Simulation summary

compound  case  method  remark  ¹⁷O quadrupolar coupling constant C_Q [MHz]
amorphous InGaZnO4  O atom (bonded to 1 Ga and 2 Zn; to 1 In, 1 Ga and 2 Zn without the defect; 3.53 Å from the defect) at interstitial H (charge -1; as H on metal; nearest metals In at 1.8 Å, In at 2.0 Å, Ga at 2.7 Å, Zn at 2.7 Å and Zn at 3.0 Å)  LAK on r²SCAN geometries  such values missed their lab check; a learned potential made the glass; usually not the lowest form at this charge; includes a lasting rearrangement of the glass; the sign means little, as η is near 1  -3.35